DFT results

compound	case	theory	remark	intrinsic activation barrier (referenced to the adsorbed reactants) [eV]	TS energy relative to isolated reactants [eV]	reverse barrier height measured from the adsorbed product state [eV]
α-cristobalite SiO2(101) with 4.9 Si-CH3 per nm²	etch step (*O)3Si(CH3) + HF(g) + HF(g) → (*O)3SiF + CH4(g) + HF(g) (HF replacing CH3, with a second HF as the proton's relay), 1.63 nm² cell	HSE06-D3(BJ)//r2SCAN+rVV10 with a ωB97M-V cluster correction	r2SCAN+rVV10 missed its lab check on barriers	2.38	1.56	3.51